We ran DFT (PBEsol) on the band of the Si-N stretch of NH2 bonded to Si (mixed with the motion of the slab's own bonds; one mode per cell) at the reacting site after the step N-HfCl2(NH2)* + NH3 → N-HfCl(NH2)2* + HCl (earlier: HfCl4 binds at N-H and loses Cl as HCl, then NH3 replaces the grafted group's Cl with NH2, releasing HCl) on β-Si3N4(0001) with 6.0 NH2 and 6.0 NH per nm² (1.5 nm² cell) (remark: such values missed their lab check in r2SCAN+rVV10; the product may have lower forms; less sure, as it couples to atoms that were held) and found that its harmonic wavenumber is 811 cm-1.